DFT results

* bare (111) face of copper, reaction HfCp(NMe2)3 → C11H22HfN3* + H* (by C-H scission; HfCp(NMe2)3 = (cyclopentadienyl)tris(dimethylamido)hafnium) at a full inhibitor layer of isopropanol (bound by iPrOH → C3H7O* + ½ H2; 3.4 per nm²), 1.48 nm² cell, gas at 10 Pa: transition-state theory on r²SCAN+rVV10 (remark: not checked against measurements; a product has no bond to the surface, and might desorb; the inhibitors move aside, over an unknown barrier; with estimated vibrations) log10 of the reverse rate constant in s⁻¹ at 250 °C 11.6
* bare W(110), NH3 adsorbed on a full inhibitor layer of aniline (bound by aniline → C6H6N* + ½ H2; 2.7 per nm²), 1.48 nm² cell, gas at 10 Pa: transition-state theory on rev-vdW-DF2//r²SCAN+rVV10 (remark: r2SCAN+rVV10 missed its lab check on layers' densities and losses; includes a rearrangement of the surface) log10 θ_eq of the intact molecule at 250 °C, neglecting reactions -10.1